Calculated properties

At the DFT (PBE) level, ordered In0.6Ga0.4As0.8Sb0.2 (#44) shows a lowest zone-centre optic mode frequency (negative when imaginary) of 39.49 cm-1.

According to PET-MAD-S 1.6 (machine-learned potential), the (100) IrPdSi2 surface (#31) (film 3.5 angstroms in thickness) has a surface energy γ of 1.50 J/m^2.